Computed values

compound & space group & case & functional & remark & result \\
\hline
SiH2I2 over fluorinated β-Ga2O3(010) bearing F at 2.9 nm⁻² in terminal and 8.7 nm⁻² in bridging sites & - & not dissociated, surface concentration 0.73E14 cm-2 & ωB97M-V//r2SCAN+rVV10 & not checked against measurements; the surface is metastable, as it has a lower form; at best metastable, as a reacted form is lower in r2SCAN+rVV10 & E_ads (negative for stable adsorption) -1.09 eV \\
HfZrO4 & P21 & Cu on Zr's site, an ordered alloy, in the growth that favours it most, with chemical potentials relative to the elements of -0.47 eV for Cu and -9.04 eV for Zr & r2SCAN with HSE06 band edges & not checked against measurements & formation energy at the VBM for charge state +3 1.12 eV; formation energy at the VBM for charge state +2 1.64 eV; formation energy at the VBM for charge state +1 2.29 eV; formation energy at the VBM for charge state 0 3.54 eV; formation energy at the VBM for charge state -1 4.46 eV; formation energy at the VBM for charge state -2 6.38 eV \\
bare W(110) & - & reaction HfCp(NMe2)3 → C11H22HfN3* + H* (by C-H scission; HfCp(NMe2)3 = (cyclopentadienyl)tris(dimethylamido)hafnium) at a full inhibitor layer of benzaldehyde (bound by benzaldehyde → C7H5O* + ½ H2; 2.0 per nm²), less one molecule per cell,, 1.48 nm² cell & r2SCAN+rVV10 & not checked against measurements; an unconfirmed saddle & transition-state energy relative to the separated reactants -1.80 eV; transition-state energy relative to the adsorbed state 0.58 eV; shift of the transition-state energy by the inhibitor, inhibited less uninhibited surface, each at its best site 1.42 eV \\
dissociative attachment of a free electron to TeO(OH)2 (gas phase, products Te(OH)2⁻ and O) & - & - & CCSD(T)//ωB97X-D3(BJ) & not checked against measurements & 0 K thermochemical threshold energy 3.26 eV \\
Si-H bond cleavage in Si(GeH3)2F-H (SiGe cluster model) by aqueous OH⁻ & - & 3 extra explicit H2O, [etchant] = 1 M, associative pathway & ωB97M-V/C-PCM//B3LYP-D4 & this method missed its lab check & Gibbs free energy of association of the separated reactants into the reactant complex at 25 °C 36.7 kJ/mol; Gibbs energy of the addition intermediate at 25 °C measured from the isolated reactants -33.7 kJ/mol; Gibbs free energy of TS2 (Si–H cleavage and 2 H transfers) relative to the separated reactants at 25 °C 24.3 kJ/mol; ΔG_PC relative to isolated reactants (T = 25 °C) -102.3 kJ/mol \\
gaseous Ni(EtCp)(OH)⁻ & - & doublet, anion of: (ethylcyclopentadienyl)(hydroxo)nickel & ωB97X-D3(BJ) & - & shortest centre–ligand Ni–C bond distance 2.063 Å; longest center-to-ligand Ni–C distance 2.721 Å; internuclear separation R(Ni–O) 1.849 Å; EtCp-Ni-O angle 158 degrees \\
gas-phase reaction BMe2I → BMe2 + I & - & - & r2SCAN-D4//PBE0-D3(BJ) & not checked against measurements & bond dissociation enthalpy (BDE) at 298 K 342.6 kJ/mol \\
zinc-blende SiGe & F-43m & fluorine interstitial adjacent to the hydrogen interstitial (F_{i}–H_{i}), an ordered alloy, charge 0, C3v symmetry, atom: the defect's F, with 1 Si as neighbours & DFT (r2SCAN) & - & Einstein frequency along the stiffest axis (all other atoms fixed) 501 cm-1; ν̃_E (intermediate-stiffness axis, all other atoms fixed) 266 cm-1; single-atom vibrational frequency in the softest direction with all other atoms frozen 266 cm-1 \\
NiCl adsorbed on (110)-oriented, Al/Ni-terminated NiAl after prior adsorption of 7.5 Al(CH3) per nm² & - & periodic surface cell of 0.94 square nanometres & optB88-vdW//rev-vdW-DF2 & the same calculation in rev-vdW-DF2 missed its lab check on clean surfaces; the layer rearranges into a higher form than its reference, and a lower one may exist; an adsorbed state may be short-lived & E_f [reference phases: Ni(s), HCl(g), H2(g)] -0.44 eV; adsorption energy relative to that on the clean surface (positive = destabilized) 0.15 eV \\
Si(100)-(2×1), with one F on each dimer atom & - & reacted AlMe2Cl (split into CH3AlClF (with F from the slab, on F) and CH3 (on Si)), coverage 0.85 per nm² & r2SCAN on r2SCAN+rVV10 geometries & other products may be lower & adsorbate-induced vacuum level shift relative to the adsorbate-free surface -0.77 eV \\
amorphous SiO2 slab with 4.1 Si-bound CH3 groups per nm² of surface & - & etch step (*O)2Si(CH3)2 + HF(g) + H2O(g) → (*O)2SiF(CH3) + CH4(g) + H2O(g) (HF replacing CH3, with H2O as the proton's relay), attack on the 1.85 Å bond of the Si with pre-reaction bonds to O (1.64, 1.65 Å) and C (1.84, 1.85 Å), in a cell of 1.45 nm² & transition-state theory on HSE06-D3(BJ)//r2SCAN+rVV10 with a CCSD(T) cluster correction & r2SCAN+rVV10 missed its lab check on barriers; may include the release of crowding strain; one patch of a glass that a learned potential made; one site of one small amorphous model & base-10 logarithm of the first-order rate constant in s⁻¹ for reaction of the adsorbed reactant at 25 °C -27.9; base-10 logarithm of the first-order rate constant in s⁻¹ for reaction of the adsorbed reactant at 250 °C -11.5; base-10 logarithm of the first-order rate constant in s⁻¹ for reaction of the adsorbed reactant at 600 °C -2.8 \\
gas-phase ion-pair formation e⁻ + ZnCl(OtBu) → ZnCl⁻ + OtBu⁺ (rearranged) + e⁻ & - & - & r2SCAN-D4//ωB97X-D3(BJ) & not checked against measurements & 0 K thermochemical threshold energy 7.36 eV \\
B2 ScIr & Pm-3m & r2SCAN structure & r2SCAN + Boltzmann transport with a constant mean free path & not checked against measurements & transverse ordinary magnetoresistance Δρ/ρ_0 (three-axis mean, B × mean free path = 100 T·nm) 4.8 %; transverse ordinary magnetoresistance Δρ/ρ_0 (three-axis mean, B × mean free path = 1000 T·nm) 110 %; orbital LMR at B × MFP = 100 T nm (mean of three axes) 0.39 %; orbital LMR at B × MFP = 1000 T nm (mean of three axes) 2.6 % \\
electron-attachment-induced cleavage of vapor-phase SF3 into neutral SF2 and the atomic fluorine anion & - & - & ωB97M-V//ωB97X-D3(BJ) & not checked against measurements & 0 K thermochemical threshold energy -0.88 eV \\
amorphous InGaZnO_x (In/Ga/Zn molar ratio 1/1/4) & - & In atom (with a share of the trapped electrons; neighbours O at 2.06, 2.21, 2.29 and 2.31 Å; nearest metal Zn at 2.61 Å; 2.68 Å from the defect) at interstitial H (charge -1; as a hydroxyl; nearest metals Zn at 2.4 Å, Zn at 2.6 Å, Zn at 2.6 Å, Ga at 2.7 Å and In at 2.7 Å) & LAK on r2SCAN geometries & such values missed their lab check, which had only other elements; a learned potential made the glass; the structure isn't a minimum in HSE06; it may ionize in a larger cell; metals trap two of the electrons, and in HSE06 such forms are almost never as stable as charge +1 & C_Q(¹¹⁵In) -364 MHz; η_Q 0.34 \\
reaction 2 Ni(EtCp)2(g) + 3 Al(CH3)3(g) → Ni2Al3(s) + 4 cyclo[C(CHCH3)CHCHCHCH](g) + 9/2 C2H4(g) + 13/2 H2(g) & - & - & r2SCAN+rVV10//rev-vdW-DF2 & this method missed its lab check, putting depositions too far uphill & electronic energy change of the reaction, ΔE 6.21 eV; ΔG_rxn (200 °C, each gas at 1 bar) -0.58 eV; ΔG_rxn (300 °C, each gas at 1 bar) -1.73 eV; ΔG_rxn (400 °C, each gas at 1 bar) -2.88 eV \\